DFT results

formula & space group & case & theory & result \\
\hline
Sc$_{5}$Se$_{4}$ & I4/m & P$_{\mathrm{Se}}$, 1 in 12 & PET-OMAD-S (machine-learned potential) & ΔE$_{sub}$ 0.3 eV \\
zinc-blende HgSe & F-43m & Sn substituting for Se, 12.5% Sn & HSE06 & calculated HOMO-LUMO gap 0.000 eV \\